RbCaP3O9 (space group P-6c2)
functional: r²SCAN
P–O nearest-neighbor distance: 1.49 angstrom
Ca–O nearest-neighbor distance: 2.33 angstrom
Rb–O nearest-neighbor distance: 2.93 angstrom

triclinic C20H17N3O3 (space group P1)
functional: r2SCAN+rVV10 shifted to the HSE06 gap
direct optical absorption onset E_onset at 1 μm⁻¹: 4.17 eV
computed absorption threshold measured from the band-gap energy: 0.02 eV
direct optical absorption onset E_onset at 10 μm⁻¹: 4.47 eV
absorption coefficient at 589 nm from direct transitions: 0.00 per μm
theoretical maximum power conversion efficiency of a 0.5 μm thick solar cell from direct absorption: 0.0 %

orthorhombic Rh3VGe2 (space group Imma)
functional: r²SCAN
Fermi-level DOS projected onto V 3d orbitals (per eV per V atom): 0.86
Fermi-level DOS projected onto Rh 4d orbitals (per eV per Rh atom): 0.26
Fermi-level DOS projected onto Ge 4s orbitals (per eV per Ge atom): 0.026
Fermi-level DOS projected onto Ge 4p orbitals (per eV per Ge atom): 0.10

trigonal Cu2Ni2Ca3P4 (space group P-3m1)
functional: r²SCAN
density of states at the Fermi level: 0.32 per eV per atom